Simulation summary

We ran r2SCAN with HSE06 band edges on an In vacancy (V_In) in stannite-type InZn2CuS4 (in the growth environment that most promotes this defect) and found that its formation energy with Fermi level at valence band top (charge +3) is 2.69 eV, its formation energy with Fermi level at valence band top (charge +2) is 2.30 eV, its formation energy with Fermi level at valence band top (charge 0) is 2.61 eV, its formation energy with Fermi level at valence band top (charge -1) is 2.93 eV, its formation energy with Fermi level at valence band top (charge -2) is 4.19 eV and its formation energy with Fermi level at valence band top (charge -3) is 5.93 eV.

We ran r2SCAN with HSE06 band edges on Ho on Rh's site in Rh2O3 (Pbcn) (in the growth that favours it most) and found that its formation energy with Fermi level at valence band top (charge +1) is 1.41 eV and its formation energy with Fermi level at valence band top (charge 0) is 1.30 eV.

When Cd on Hg's site in HgCdS2 (Pna21) (in the growth that favours it most) is calculated with r2SCAN+rVV10 with HSE06 band edges, the formation energy with Fermi level at valence band top (charge +2) is 0.61 eV and the formation energy with Fermi level at valence band top (charge 0) is -0.10 eV.

We ran r2SCAN+rVV10 with HSE06 band edges on interstitial Se (Se_i) in ordered MoSe1.5S0.5 (P3m1, no. 156) (in the growth environment that most promotes this defect) and found that its formation energy with Fermi level at valence band top (charge +1) is 3.45 eV, its formation energy with Fermi level at valence band top (charge 0) is 3.73 eV, its formation energy with Fermi level at valence band top (charge -1) is 4.88 eV and its formation energy with Fermi level at valence band top (charge -2) is 5.75 eV.

We ran r2SCAN with HSE06 band edges on a Se vacancy (V_Se) in ordered BeTe0.75Se0.25 (P-4m2, no. 115) (in the growth environment that most promotes this defect) and found that its formation energy with Fermi level at valence band top (charge -4) is 13.68 eV.

When a Tm-on-Zn substitution (Tm_Zn) in ordered Mg0.25Zn0.75O (Pmn21, no. 31) (4b site (0.25, 0.33, 0.5), under growth conditions most favorable to the defect) is calculated with r2SCAN with HSE06 band edges, the formation energy with Fermi level at valence band top (charge +1) is -1.69 eV and the formation energy with Fermi level at valence band top (charge 0) is 1.45 eV.

When Te on Cd's site in Cd5TeS4 (I-4m2) (site 2a at 0 0 0, in the growth that favours it most) is calculated with r2SCAN+rVV10 with HSE06 band edges (remark: further charges may be stable), the formation energy with Fermi level at valence band top (charge +2) is 1.85 eV, the formation energy with Fermi level at valence band top (charge +1) is 1.74 eV, the formation energy with Fermi level at valence band top (charge 0) is 2.09 eV, the formation energy with Fermi level at valence band top (charge -1) is 3.35 eV and the formation energy with Fermi level at valence band top (charge -2) is 4.84 eV.

We ran r2SCAN+rVV10 with HSE06 band edges on a Nd-on-Ga substitution (Nd_Ga) in ordered GaSb0.25As0.75 (P-43m, no. 215) (in the growth environment that most promotes this defect) and found that its formation energy with Fermi level at valence band top (charge +1) is 2.96 eV, its formation energy with Fermi level at valence band top (charge 0) is 2.33 eV and its formation energy with Fermi level at valence band top (charge -1) is 4.15 eV.